First-principles data

r2SCAN predicts that Na4Pa3NpN8 [R-3m] has a hole mass (in the ab plane) of 4.1 m_e and a hole mass (along c) of 6.5 m_e.
r2SCAN predicts that europium-151 Mössbauer spectra of In4IrEu [Cmcm] has an isomer shift against EuF3 (Eu) of -9.8 mm/s, a quadrupole coupling (Eu) of 13.69 mm/s, a field gradient Vzz (Eu) of 10.9 ×10²¹ V/m² and a field gradient's asymmetry (Eu) of 0.11.
r2SCAN gives Ga3IrMg3 [C2/m] a nearest neighbours (Ir–Ga) of 2.45 Å, a nearest neighbours (Ga–Ga) of 2.54 Å, a nearest neighbours (Mg–Ga) of 2.72 Å and a nearest neighbours (Mg–Ir) of 2.77 Å.
r2SCAN gives Zr3FeCu2S8 [R-3m] a largest spin moment within a sphere of 3.47 μB.
r2SCAN predicts that K-phase YSiO2N [C2/c] has a hole mass (at 8° from c) of 3.5 m_e, a hole mass (at 8° from the normal to the bc plane) of 9.4 m_e and a hole mass (along b) of 34 m_e.
r2SCAN predicts that CsCl-type MgPd [Pm-3m] (remark: elastically unstable) has a density of 6.91 g/cm³.
r2SCAN predicts that Mg3Ca5 [P4/mmm] has an interband ε2 (3 eV) of 5.0 and an interband ε2 (5 eV) of 2.3.
r2SCAN gives BeCaB2O5 [P21/c] an electrons per atom (filled shells, B 2p) of 1.1, a band centre from the valence band top (filled shells, B 2p) of -4.72 eV, an electrons per atom (filled shells, O 2p) of 5.0 and a band centre from the valence band top (filled shells, O 2p) of -2.65 eV.
r2SCAN gives Ni3Co2Ti4 [C2/m] a site moments (Co) of -1.35 μB.
HSE06 predicts that cesium hexachloropalladate(IV) [Fm-3m] has a computed band gap of 2.5 eV.
r2SCAN predicts that PtSc6Te2 [P-62m] has a density of 5.98 g/cm³.
r2SCAN + spin-orbit coupling gives RuAs3 [P-1] a valence spin splitting of 0.00 meV, a valence spin splitting coefficient α of 0.00 eV Å, a conduction spin splitting of 0.00 meV and a conduction spin splitting coefficient α of 0.00 eV Å.